Computed values

## RuAl in No. 221, free-standing (100) slab, 1.04 nm thick,, 7 atomic layers, Al-terminated on both sides, ordered F adlayer of 5.6 atoms/nm² on the top surface
RPBE on rescaled r2SCAN geometries results
density of states at the Fermi level (per atom of the conductor): 0.692 states/(eV atom)

## Ir in Fm-3m, randomly placed Si atoms on Ir sites, 5.8 per 100 lattice sites
r2SCAN on PBEsol geometries results
density of states at the Fermi level: 0.82 states/(eV atom)